DFT results

crystal; space group; functional; energy of formation [eV/atom]
Cu2RhTi; I4/mmm, no. 139; DFT (PBEsol); -0.40
Y4Se3S3; Pmc21, no. 26; PET-OMat-S (machine-learned potential); -1.97
Cu3PTe4; P-43m, no. 215; DFT-LDA; 0.05
W3Te5O; Cm, no. 8; r²SCAN+rVV10; -0.31
La2GeCN4F2; C2/m; DFT (PBEsol); -1.41
Cu3YGe; P4mm, no. 99; PET-MAD-S 1.6 (machine-learned potential); -0.35
Zn2GaAl2; P-3m1; r²SCAN+D3(BJ); 0.18
NaRbTeBr6; P312, no. 149; PBEsol+D4; -1.16